When Rb3Na2Br5 (I4/mmm) (+4.5% biaxial strain in the (001) plane) is calculated with PBE+rVV10L, the calculated band-gap energy is 3.55 eV.